Simulation summary

crystal, case, functional, remark, excess energy over the rutile-type (P42/mnm) bulk crystal [meV per cation], bulk transformation energy from rutile (P42/mnm) to the polymorph from which the slab was cut [meV per cation]
free-standing (010)-cut slab of Pbca TiO2 (brookite) containing 3 layers of metal atoms, "indexed on a 9.2 × 5.4 × 5.1 Å cell, bare", PBEsol on r²SCAN+rVV10 geometries, not checked against measurements; these methods wrongly put other TiO2 phases below rutile, 406.0, -41.9